compound  space group  case  method  remark  result
Al₃In₂Sb₅ (100) surface  No. 119  6.7 Å thick film  HSE06  -  calculated band gap 0.5 eV
rock-salt scandium monoselenide  No. 225  Nb on the Sc site, substitution level 1/16  PET-MAD-S 1.6 (machine-learned potential)  -  substitution energy E_sub 2.8 eV
AlAs₃In₅P₃  No. 1  N on the P site (site 3 of 3), substitution level 1/6  LDA  doubtful: it includes the strain energy of another functional's geometry  substitution energy E_sub 0.1 eV
CuOSeY  No. 129  Li on the Cu site, substitution level 1/8  PBEsol  -  substitution energy E_sub -1.8 eV
AcLaS₄ (010) surface  No. 8  7.7 Å thick film  r2SCAN  -  valence band maximum below the vacuum level 4.5 eV
hafnia (001) surface  No. 12  8.1 Å thick film  PBEsol  -  valence band maximum below the vacuum level 8.2 eV
C₂Ga₂NbZr₃  No. 156  -  PBEsol+DMFT  -  largest paramagnetic-state d-shell local moment at long times 0.089 μB; largest instantaneous d-shell magnetic moment 1.695 μB
AlS₈Ta₄  No. 216  -  LDA  -  DOS near E_F (about ±0.4 eV) 0.433 states/eV per atom
indium tantalate  No. 30  -  r2SCAN  -  cell length a 5.237 Å; unit-cell edge length b 4.804 Å; c-axis lattice parameter 5.774 Å
YRh4Si2  P42/mnm  Sb substituting for Si, 1 in 8  HISS  -  DOS near E_F (about ±0.4 eV) 0.398 states/eV per atom
CoPt₂  No. 139  Pd on the Pt site, substitution level 1/18  r2SCAN  -  DOS near E_F (about ±0.4 eV) 0.757 states/eV per atom; spin polarisation near the Fermi level -48.40 %; cell spin magnetic moment 24.95 μB; largest single-site spin moment (m_max) 2.249 μB
CoFe₃Ni  No. 160  -  PBEsol  not the ground state  aggregate shear-wave velocity V_S 2.553 km s⁻¹; θ_D^el 387.1 K
monoclinic wolframite-type copper(II) tungstate (010) surface  -  5.5 Å thick film  PBEsol+SOC  not the ground state  total magnetic moment per atom 0.2 μB/atom
Br₂Cl₂Cs₂Pt  No. 25  neutral missing Cl atom, 28-atom supercell  r2SCAN+D3(BJ)-ATM  -  calculated widest band gap in the vicinity of the Fermi level 1.330 eV; calculated highest occupied to lowest unoccupied eigenvalue gap 1.330 eV
hafnium diboride  -  (101̄1) surface slab, ~15 Å thick, outermost Hf replaced by Ti  r2SCAN  -  DOS near E_F (about ±0.2 eV) 0.185 states/eV per atom
MgO₂Sn  No. 39  -  LDA  -  calculated widest band gap in the vicinity of the Fermi level 1.440 eV; calculated highest occupied to lowest unoccupied eigenvalue gap 1.440 eV
CNSn₂Zr₄ (112̄0) surface  No. 164  6.6 Å thick film  r2SCAN  -  specific surface energy 1.8 J m⁻²
gamma-titanium aluminide  -  -  SCAN+rVV10  -  DOS near E_F (about ±0.4 eV) 0.794 states/eV per atom
MgNbPt2  P4/mmm  -  HSE06  -  DOS near E_F (about ±0.2 eV) 0.287 states/eV per atom
Fe6Ge2P  P-62m  (10-10) surface, 5.5 Å film  PBEsol  -  specific surface energy 2.1 J m⁻²
CuPt₂Si₂Sr  No. 164  As on the Si site, substitution level 1/8  HSE06  -  DOS near E_F (about ±0.4 eV) 0.275 states/eV per atom
ScZrZn2  P4/mmm  (110) surface, 6.9 Å film  HSE06  -  calculated band gap 0.0 eV
Mg2GeS2Te  Cm  -  PET-MAD-S 1.6 (machine-learned potential)  -  cell volume per atom 21 A^3/atom
PdScSi  No. 157  neutral missing Pd atom, 27-atom supercell, referenced to the pure elements  r2SCAN+SOC  doubtful: it includes the strain energy of another functional's geometry  formation energy E_f 2.7 eV